At the r2SCAN+rVV10 level, GaSnSe3 (Cmc2_1) shows a layer spacing in the crystal of 10.29 Å and a shortest contact between layers of 3.81 Å.